When caustic soda (NaOH) (space group Pbcm, no. 57) is calculated with hybrid DFT (HSE06), the calculated band gap is 5.39 eV.
We ran hybrid DFT (HSE06) on Hf2N2Po (space group Immm, no. 71) and found that its calculated band gap is 0.82 eV.
We ran hybrid DFT (HSE06) on InSnF3 (space group P-3, no. 147) and found that its calculated band gap is 3.11 eV.
We ran hybrid DFT (HSE06) on γ-trizinc bis(orthophosphate) and found that its calculated band gap is 5.65 eV.
When Rb2Pb(SeO3)2 (space group R-3m, no. 166) is calculated with hybrid DFT (HSE06), the calculated band gap is 4.32 eV.
We ran hybrid DFT (HSE06) on CuAlSnTe4 (space group I-4, no. 82) and found that its calculated band gap is 0.74 eV.
We ran DFT (r2SCAN) on TmZnIn (space group P63mc, no. 186) (remark: 4f levels left out) and found that its calculated band gap is 0.00 eV.
We ran hybrid DFT (HSE06) on clinobarylite (BaBe2Si2O7) and found that its calculated band gap is 7.64 eV.
We ran r2SCAN+rVV10 on TlOCl (space group C2/m) and found that its calculated band gap is 1.02 eV.
When PbSnS2 (space group Pmc21, no. 26) is calculated with hybrid DFT (HSE06), the calculated band gap is 1.18 eV. Experimentally, PbSnS2 (Pnma) has an optical gap of 1.05 eV.
When HfBr2F2 (space group P4/mmm, no. 123) is calculated with hybrid DFT (HSE06), the calculated band gap is 3.81 eV.
We ran DD-r2SCANH with spin-orbit coupling on Li2PbZnO4 (space group I-4) and found that its calculated band gap is 3.17 eV.
When CsLaRh4As4 (space group P4/mmm, no. 123) is calculated with r2SCAN+rVV10, the calculated band gap is 0.00 eV.
We ran hybrid DFT (HSE06) on CuZnBr3 (space group C222) and found that its calculated band gap is 2.97 eV.
We ran hybrid DFT (HSE06) on ThO2 (space group Pnma) and found that its calculated band gap is 5.10 eV. In the lab, ThO2 (Fm-3m) shows a band gap of 5.75 eV.
When BiCuSe2 (space group P63mc, no. 186) is calculated with hybrid DFT (HSE06), the calculated band gap is 0.75 eV.